Simulation summary

1. rhombohedral InBiTe2(11-20) (R3m, #160), slab thickness = 8.8 Å: hybrid DFT (HSE06) computed band gap 1.21 eV
2. orthorhombic SrHf2N3 (Immm, #71), neutral vacant N site (4-fold site), cell size N_atoms = 30: rev-vdW-DF2 density of states N(E) averaged over approximately EF ± 0.4 eV 0.302 states/eV per atom
3. rhombohedral Pb4SSe2Te (R3m, #160): DFT (PBEsol) incompressibility 53 GPa
4. hexagonal YH3O3(0001) (P63/m, #176), slab thickness = 3.5 Å: vdW-DF3-opt1 VBM depth below vacuum 6.08 eV
5. tetragonal Ni3Cu (I4/mmm, #139), neutral vacant Ni site (site 2 of 3), cell size N_atoms = 32: DFT (r2SCAN) mean radial shift ⟨Δr⟩ of the defect's first neighbours (negative if inward) -0.021 Å, maximum host-atom displacement Δr_max 0.056 Å
6. HfAgZn (I4mm), (110) surface, 10.8 Å film: DFT (PBEsol) WF 4.17 eV
7. orthorhombic Ta3VPt8Ni4 (I222, #23): N12 (remark: doubtful: it includes the strain energy of another functional's geometry) enthalpy of formation -0.54 eV atom⁻¹
8. orthorhombic Ti3Si (Cmcm, #63), Al substituting for Si, site fraction 1/8: OFR2 density of states N(E) averaged over approximately EF ± 0.4 eV 0.962 states/eV per atom